{"compound": "C occupying one Si site near the interface between (11̄00)-oriented 4H-SiC and its SiO₂ overlayer", "system": "at a depth of 0.3 Å in amorphous SiO₂ from interface 1, with 1 C and 3 O nearest neighbors", "method": "HSE06", "remark": "one site in one model; involves a charge that breaks a bond of the interface's own", "total spin moment in charge state -1 [Bohr magnetons]": 1, "nearest-neighbor distance of the C atom, to O, charge state -1 [Å]": 1.376, "atomic charge of C in the intrinsic atomic orbital basis, charge state -1 [e]": 0.62, "maximum Hirshfeld spin moment on a single atom (C), charge state -1 [Bohr magnetons]": 0.42}
{"compound": "P on Si's site with added H near the interface of HfO2/SiO2 on Si(001)", "system": "interface 1 (SiO2 on the upper Si(001) face), 7.2 Å into the Si", "method": "HSE06", "remark": "one site in one model", "total spin moment in charge state +1 [Bohr magnetons]": 1, "maximum Hirshfeld spin moment on a single atom (P), charge state +1 [Bohr magnetons]": 0.28}